Computed values

Compound; Symmetry; Theory; Result
Bi2Te2S; R3m; r2SCAN+rVV10; "electron density of states mass 0.62 m_e; effective density of conduction states at 300 K 1.2e+19 per cm³; distance to the next conduction band 0.34 eV; hole mass 0.58 m_e; hole density of states mass 1.6 m_e; effective density of valence states at 300 K 5.1e+19 per cm³"
Cl8 In1 Pa1 Tl2; P2/m; r2SCAN+rVV10; "electron density of states mass 23 m_e; effective density of conduction states at 300 K 2.7e+21 per cm³; distance to the next conduction band 0.19 eV; hole mass 2.0 m_e; hole mass within layers 3.4 m_e; hole density of states mass 2.5 m_e"
Pa1 Rb2 Sc2 Te6; C2/m; r2SCAN+rVV10; "electron density of states mass 1.9 m_e; effective density of conduction states at 300 K 6.8e+19 per cm³; distance to the next conduction band of its spin 0.02 eV; distance to the conduction bottom of the other spin 0.08 eV; hole density of states mass 16 m_e; effective density of valence states at 300 K 1.7e+21 per cm³"
Cl3 N3 Ti1; P1̄; r2SCAN+rVV10; "electron density of states mass 11 m_e; effective density of conduction states at 300 K 8.9e+20 per cm³; distance to the next conduction band 0.03 eV; hole mass 6.1 m_e; hole density of states mass 9.3 m_e; effective density of valence states at 300 K 7.2e+20 per cm³"
O7 P2 V1 Zn1; P1̄; r2SCAN+U; "electron density of states mass 0.33 m_e; effective density of conduction states at 300 K 4.8e+18 per cm³; distance to the next conduction band of its spin 1.53 eV; distance to the conduction bottom of the other spin 0.10 eV; hole mass 29 m_e; hole density of states mass 14 m_e"
Hf3 O8 Zr1; P1; r²SCAN; "electron density of states mass 4.0 m_e; effective density of conduction states at 300 K 2e+20 per cm³; distance to the next conduction band 0.10 eV; hole mass 2.2 m_e; hole density of states mass 2.7 m_e; effective density of valence states at 300 K 1.1e+20 per cm³"
H6 Hf1 K2; P6̄2m; r²SCAN; "electron density of states mass 11 m_e; effective density of conduction states at 300 K 9.7e+20 per cm³; distance to the next conduction band 0.00 eV; hole mass 3.3 m_e; hole density of states mass 5.9 m_e; effective density of valence states at 300 K 3.6e+20 per cm³"
Cs2PdBr3F; Amm2; r2SCAN+rVV10; "electron density of states mass 1.9 m_e; effective density of conduction states at 300 K 6.5e+19 per cm³; distance to the next conduction band 3.39 eV; hole mass 6.1 m_e; hole density of states mass 5.9 m_e; effective density of valence states at 300 K 3.6e+20 per cm³"